Computed values

[rev-vdW-DF2] H* on Mo(110) at an acac* precoverage of 1.7 nm⁻², 1.75 nm² cell, acac: acetylacetonate (remark: the search may have missed a lower arrangement of the layer): nearest surface Mo distance from adsorbate H = 1.94 Å
[rev-vdW-DF2] atomic H adsorbed on Si-terminated tetragonal MoSi2(112) precovered with 6.5 Br per nm², 1.24 nm² cell (remark: the surface itself rearranges; the layer has a lower arrangement that the search missed): nearest surface Mo distance from adsorbate H = 1.75 Å